formula, symmetry, functional, density [g/cm³], energy above competing phases [meV/atom], cohesive energy [eV/atom]
orthorhombic V2MoO8, #59, r2SCAN, 3.70, 21, 5.73